- (110) SnPtO4 surface (I4_1md, tetragonal), film 11.6 angstroms in thickness: SCAN+rVV10 E_vac − E_VBM 7.07 eV
- Ca2Pd2Al4SiGe (Amm2, orthorhombic): rMS-RPBEl E_f -0.68 eV atom⁻¹